Simulation summary

compound, method, remark, result, lab value
Ir(001) on SrMoO4(112), r2SCAN+rVV10 with HSE06 band edges, -, electron Schottky barrier 1.64 eV, -
Pm-3m FeCo(110) on F-43m BeTe(110), r2SCAN+rVV10 with HSE06 band edges, this method failed a lab check: a barrier's change between two metals on one substrate, electron Schottky barrier 1.08 eV; hole Schottky barrier 1.30 eV, -
"Ru(0001) deposited on SrTiO3(100), fit 2", r2SCAN+rVV10 with HSE06 band edges, this method failed a lab check: a barrier's change between two metals on one substrate, electron Schottky barrier 0.360 eV; hole Schottky barrier 2.98 eV, "Ru on SrTiO3: Schottky barrier for electrons = 1.5 eV (film, approximate, internal photoemission)"
Cd/ZnS(001) Schottky junction, r2SCAN with HSE06 band edges, this method failed a lab check: a barrier's change between two contacts on one III–V crystal; this method failed a lab check: a barrier's change between two nitrides or other such compounds on Si or Ge, electron Schottky barrier 1.67 eV; hole Schottky barrier 1.69 eV, -